Calculated properties

| Compound | System | Functional | Remark | Binding energy (positive if bound) relative to interstitial H 5.8 Å into the amorphous InGaZn4O7 (Fermi level at mid-gap of amorphous InGaZn4O7) [eV] |
|---|---|---|---|---|
| O vacancy with added H near the amorphous HfO₂/amorphous InGaZn₄O₇ interface | 2.7 Å into the a-InGaZn₄O₇ from interface 1 | DFT-r2SCAN | one site in one model; includes a wider rearrangement of the stack; a lower structure may be missing; the passivant doesn't stay bonded at the defect; binding against interstitial H probably comes from the glass's unlike sites, not an attraction; not checked against measurements | 0.33 |